crystal	system	method	remark	result
α-cristobalite SiO2(101) with 4.9 single silanols per nm²	band of the O-H stretch of weakly hydrogen-bonded OH bonded to Si (one mode per cell) at the reacting site before the step Zn-O-H* + Hf(NMe2)4 → Zn-O-Hf(NMe2)3* + HNMe2 (earlier: ZnMe2 binds at O-H and loses Me as CH4, then H2O replaces the grafted group's Me with OH, releasing CH4), 1.6 nm² cell	rev-vdW-DF2	-	average length of the stretching bonds 0.980 Å
ferroelectric NbLiO3	Pb_Nb	DFT-HSE06	this charge state isn't settled	Pb–O nearest-neighbour bond length for charge +3 2.05 Å; Pb off-site displacement, q = +3 0.14 Å; Pb–O nearest-neighbour bond length for charge +1 2.05 Å; Pb off-site displacement, q = +1 0.11 Å; Pb–O nearest-neighbour bond length for charge -1 2.08 Å; Pb off-site displacement, q = -1 0.04 Å
atomic Si adsorbed on Si-terminated Mo3Si(110) precovered with 8.9 C per nm²	slab area 1.35 × 10⁻¹⁴ cm² per cell	rev-vdW-DF2	this method missed its lab check on clean surfaces; the surface itself rearranges; the layer rearranges into a higher form than its reference, and a lower one may exist; an adsorbed atom has sunk below the surface; an adsorbed state may be short-lived; may include a further rebuilding of the surface	formation energy ΔEf with respect to gaseous SiH4 and H2 0.27 eV; change in E_ads with respect to the pristine surface (positive = less strongly bound) 0.84 eV
amorphous In-Ga-Zn-O (In:Ga:Zn = 5:1:3)	O atom (bonded to 2 In and 2 Zn at 1.91 to 2.23 Å) (the lower in coupling of 2 such), defect-free, melt-quenched sample 5	HSE06 on r²SCAN geometries	such values missed their lab check; a learned potential made the glass	nuclear quadrupole coupling constant C_Q of ¹⁷O -1.35 MHz